{"formula": "C40 TiSi₂", "sg": "P6₂22", "xc": "DFT-r2SCAN", "net magnetic moment μ [μB per atom]": 0.00}
{"formula": "Ba₈Pt₅", "sg": "Amm2", "xc": "DFT-r2SCAN", "net magnetic moment μ [μB per atom]": 0.00}
{"formula": "PbHfS₃", "sg": "Pnma", "xc": "HSE06+D3", "net magnetic moment μ [μB per atom]": 0.00}
{"formula": "Ti₄WIr₃", "sg": "Im-3m", "xc": "DFT-PBEsol", "net magnetic moment μ [μB per atom]": 0.00}
{"formula": "SrGeTeO₆", "sg": "P312", "xc": "DFT-PBEsol", "net magnetic moment μ [μB per atom]": 0.00}
{"formula": "Y5Ga2O2", "sg": "Imma", "xc": "DFT-r2SCAN", "net magnetic moment μ [μB per atom]": 0.00}
{"formula": "SrCr₃(P₂O₇)₂", "sg": "P2₁/c", "xc": "r2SCAN+U", "net magnetic moment μ [μB per atom]": 0.00}
{"formula": "YHf₂Co₉", "sg": "R-3m", "xc": "DFT-r2SCAN", "net magnetic moment μ [μB per atom]": 0.96}